- Mg2Ge3O8 in P4332, temperature: 300: r2SCAN lattice thermal conductivity along the most conductive direction at 300 K (r2SCAN) 12.28 W m-1 K-1, isotope-pure κph at T = 300 K, averaged over directions (BTE, r2SCAN) 12.43 W m-1 K-1, proportion of heat-carrying phonon scattering due to four-phonon interactions in an r2SCAN BTE calculation at 300 K 2.2 %, mean free path above which phonons carry half of the heat at 300 K (Boltzmann transport, r²SCAN) 145.9 nm, lattice contribution to the thermal conductivity along a at 300 K (Boltzmann transport, r2SCAN functional) 12.28 W m-1 K-1, component of the lattice thermal conductivity tensor along b at 300 K (DFT-r2SCAN, BTE) 12.28 W m-1 K-1
- ZrY2O5 in P21/c, temperature: 300: r2SCAN lattice thermal conductivity along the most conductive direction at 300 K (r2SCAN) 1.98 W m-1 K-1, isotope-pure κph at T = 300 K, averaged over directions (BTE, r2SCAN) 1.73 W m-1 K-1, proportion of heat-carrying phonon scattering due to four-phonon interactions in an r2SCAN BTE calculation at 300 K 17.7 %, mean free path above which phonons carry half of the heat at 300 K (Boltzmann transport, r²SCAN) 8.5 nm, lattice contribution to the thermal conductivity along a at 300 K (Boltzmann transport, r2SCAN functional) 1.55 W m-1 K-1, component of the lattice thermal conductivity tensor along b at 300 K (DFT-r2SCAN, BTE) 1.98 W m-1 K-1
- Y2BaTe4 in Pnma: r2SCAN lattice thermal conductivity along the most conductive direction at 300 K (r2SCAN) 2.52 W m-1 K-1
- UCa3O6 in R-3: r2SCAN lattice thermal conductivity along the most conductive direction at 300 K (r2SCAN) 6.32 W m-1 K-1
- Al10MgO16 in Cm, temperature: 300: r2SCAN lattice thermal conductivity along the most conductive direction at 300 K (r2SCAN) 25.54 W m-1 K-1, isotope-pure κph at T = 300 K, averaged over directions (BTE, r2SCAN) 22.96 W m-1 K-1, proportion of heat-carrying phonon scattering due to four-phonon interactions in an r2SCAN BTE calculation at 300 K 2.2 %, mean free path above which phonons carry half of the heat at 300 K (Boltzmann transport, r²SCAN) 118.7 nm, lattice contribution to the thermal conductivity along a at 300 K (Boltzmann transport, r2SCAN functional) 24.11 W m-1 K-1, component of the lattice thermal conductivity tensor along b at 300 K (DFT-r2SCAN, BTE) 24.52 W m-1 K-1
- benitoite (TiBaSi3O9): r2SCAN lattice thermal conductivity along the most conductive direction at 300 K (r2SCAN) 4.42 W m-1 K-1
- calcite-type ScBO3 in R-3c: r2SCAN lattice thermal conductivity along the most conductive direction at 300 K (r2SCAN) 18.34 W m-1 K-1
- Pd2La2O5 in P42/m: r2SCAN lattice thermal conductivity along the most conductive direction at 300 K (r2SCAN) 10.37 W m-1 K-1